crystal  space group  method  result
MnGa2Se2S2  No. 1  r²SCAN  distance between the nearest gallium and sulfur atoms 2.29 Å; distance between the nearest gallium and selenium atoms 2.41 Å; distance between the nearest manganese and sulfur atoms 2.42 Å
LiCa2ScTe4  No. 10  r2SCAN+rVV10  distance between the nearest scandium and tellurium atoms 2.93 Å; distance between the nearest lithium and tellurium atoms 2.97 Å; distance between the nearest calcium and tellurium atoms 3.12 Å
MnCl2  No. 164  r2SCAN+U+rVV10  distance between the nearest manganese and chlorine atoms 2.54 Å
K3SbSe4  No. 161  r2SCAN+rVV10  distance between the nearest antimony and selenium atoms 2.49 Å; distance between the nearest potassium and selenium atoms 3.24 Å
RaV2O5  No. 59  r2SCAN+U  distance between the nearest vanadium and oxygen atoms 1.65 Å; distance between the nearest radium and oxygen atoms 2.75 Å
Pt2AsO6  No. 136  r²SCAN  distance between the nearest arsenic and oxygen atoms 1.90 Å; distance between the nearest platinum and oxygen atoms 2.01 Å
KCuPaTe3  Cmcm  r2SCAN+rVV10  distance between the nearest copper and tellurium atoms 2.62 Å; distance between the nearest protactinium and tellurium atoms 3.06 Å; distance between the nearest potassium and tellurium atoms 3.49 Å
RaZn(CO3)F2  No. 176  r²SCAN  distance between the nearest carbon and oxygen atoms 1.28 Å; distance between the nearest zinc and fluorine atoms 2.01 Å; distance between the nearest radium and fluorine atoms 2.88 Å